Calculated properties

Task: estimate the Ziman's formula (on r2SCAN's electron-phonon coupling, with PBEsol's spin-orbit correction) result for NiPtSc2 (space group Fm-3m) (spin-orbit: if heavy).
Answer: temperature coefficient of the phonon-limited resistivity at 300 K (r2SCAN, with any spin-orbit correction) 0.345 % per K

Q: What does Ziman's formula (on r2SCAN's electron-phonon coupling, with PBEsol's spin-orbit correction) give for Ta6C3N (space group R3)?
A: The temperature coefficient of the phonon-limited resistivity at 300 K (r2SCAN, with any spin-orbit correction) is 0.402 % per K.

Task: estimate the Ziman's formula (on r2SCAN's electron-phonon coupling, with PBEsol's spin-orbit correction) result for CaSc2Pt3 (space group P4/mmm).
Answer: temperature coefficient of the phonon-limited resistivity at 300 K (r2SCAN, with any spin-orbit correction) 0.345 % per K

Task: estimate the Ziman's formula (on r2SCAN's electron-phonon coupling, with PBEsol's spin-orbit correction) result for CoTa2 (space group I4/mcm).
Answer: temperature coefficient of the phonon-limited resistivity at 300 K (r2SCAN, with any spin-orbit correction) 0.360 % per K

Q: What does Ziman's formula (on r2SCAN's electron-phonon coupling, with PBEsol's spin-orbit correction) give for ZrTiTe4 (space group P2/m)?
A: The temperature coefficient of the phonon-limited resistivity at 300 K (r2SCAN, with any spin-orbit correction) is 0.346 % per K.

Q: What does Ziman's formula (on r2SCAN's electron-phonon coupling, with PBEsol's spin-orbit correction) give for CRe2 (space group R3m) (spin-orbit: if heavy)?
A: The temperature coefficient of the phonon-limited resistivity at 300 K (r2SCAN, with any spin-orbit correction) is 0.393 % per K.

Task: estimate the Ziman's formula (on r2SCAN's electron-phonon coupling, with PBEsol's spin-orbit correction) result for AuCdRb2 (space group R3m).
Answer: temperature coefficient of the phonon-limited resistivity at 300 K (r2SCAN, with any spin-orbit correction) 0.338 % per K

Q: What does Ziman's formula (on r2SCAN's electron-phonon coupling, with PBEsol's spin-orbit correction) give for AuGeNa (space group Pnma) (spin-orbit: if heavy)?
A: The temperature coefficient of the phonon-limited resistivity at 300 K (r2SCAN, with any spin-orbit correction) is 0.346 % per K.

Task: estimate the Ziman's formula (on r2SCAN's electron-phonon coupling, with PBEsol's spin-orbit correction) result for HfSn2 (space group P6222).
Answer: temperature coefficient of the phonon-limited resistivity at 300 K (r2SCAN, with any spin-orbit correction) 0.348 % per K

Task: estimate the Ziman's formula (on r2SCAN's electron-phonon coupling, with PBEsol's spin-orbit correction) result for BiSc4Te3 (space group P-6m2) (spin-orbit: if heavy).
Answer: temperature coefficient of the phonon-limited resistivity at 300 K (r2SCAN, with any spin-orbit correction) 0.363 % per K

Task: estimate the Ziman's formula (on r2SCAN's electron-phonon coupling, with PBEsol's spin-orbit correction) result for VW3 (space group Immm) (spin-orbit: if heavy).
Answer: temperature coefficient of the phonon-limited resistivity at 300 K (r2SCAN, with any spin-orbit correction) 0.385 % per K

Task: estimate the Ziman's formula (on r2SCAN's electron-phonon coupling, with PBEsol's spin-orbit correction) result for Hf2ReZn (space group Fm-3m).
Answer: temperature coefficient of the phonon-limited resistivity at 300 K (r2SCAN, with any spin-orbit correction) 0.355 % per K

Q: What does Ziman's formula (on r2SCAN's electron-phonon coupling, with PBEsol's spin-orbit correction) give for Au2Ca (space group Imma)?
A: The temperature coefficient of the phonon-limited resistivity at 300 K (r2SCAN, with any spin-orbit correction) is 0.341 % per K.

Q: What does Ziman's formula (on r2SCAN's electron-phonon coupling, with PBEsol's spin-orbit correction) give for NbPtSi (space group Pnma)?
A: The temperature coefficient of the phonon-limited resistivity at 300 K (r2SCAN, with any spin-orbit correction) is 0.356 % per K.

Q: What does Ziman's formula (on r2SCAN's electron-phonon coupling, with PBEsol's spin-orbit correction) give for orthorhombic tungsten phosphide?
A: The temperature coefficient of the phonon-limited resistivity at 300 K (r2SCAN, with any spin-orbit correction) is 0.376 % per K.

Q: What does Ziman's formula (on r2SCAN's electron-phonon coupling, with PBEsol's spin-orbit correction) give for Sc4Bi3Se (space group R-3m) (spin-orbit: if heavy)?
A: The temperature coefficient of the phonon-limited resistivity at 300 K (r2SCAN, with any spin-orbit correction) is 0.359 % per K.

Q: What does Ziman's formula (on r2SCAN's electron-phonon coupling, with PBEsol's spin-orbit correction) give for C4HfZr4 (space group I4/m)?
A: The temperature coefficient of the phonon-limited resistivity at 300 K (r2SCAN, with any spin-orbit correction) is 0.485 % per K.

Q: What does Ziman's formula (on r2SCAN's electron-phonon coupling, with PBEsol's spin-orbit correction) give for BaIn4Ir (space group Pmma)?
A: The temperature coefficient of the phonon-limited resistivity at 300 K (r2SCAN, with any spin-orbit correction) is 0.344 % per K.

Q: What does Ziman's formula (on r2SCAN's electron-phonon coupling, with PBEsol's spin-orbit correction) give for CsCl-type CaHg (space group Pm-3m)?
A: The temperature coefficient of the phonon-limited resistivity at 300 K (r2SCAN, with any spin-orbit correction) is 0.340 % per K.

Task: estimate the Ziman's formula (on r2SCAN's electron-phonon coupling, with PBEsol's spin-orbit correction) result for IrO3Sr2 (space group Immm).
Answer: temperature coefficient of the phonon-limited resistivity at 300 K (r2SCAN, with any spin-orbit correction) 0.416 % per K

Task: estimate the Ziman's formula (on r2SCAN's electron-phonon coupling, with PBEsol's spin-orbit correction) result for AcAl5Ir2 (space group Immm).
Answer: temperature coefficient of the phonon-limited resistivity at 300 K (r2SCAN, with any spin-orbit correction) 0.363 % per K

Task: estimate the Ziman's formula (on r2SCAN's electron-phonon coupling, with PBEsol's spin-orbit correction) result for NiPd2Te2 (space group Ibam).
Answer: temperature coefficient of the phonon-limited resistivity at 300 K (r2SCAN, with any spin-orbit correction) 0.346 % per K

Q: What does Ziman's formula (on r2SCAN's electron-phonon coupling, with PBEsol's spin-orbit correction) give for MoTa2Ti (space group F-43m) (spin-orbit: if heavy)?
A: The temperature coefficient of the phonon-limited resistivity at 300 K (r2SCAN, with any spin-orbit correction) is 0.354 % per K.

Task: estimate the Ziman's formula (on r2SCAN's electron-phonon coupling, with PBEsol's spin-orbit correction) result for IrLaOP (space group P4/nmm).
Answer: temperature coefficient of the phonon-limited resistivity at 300 K (r2SCAN, with any spin-orbit correction) 0.384 % per K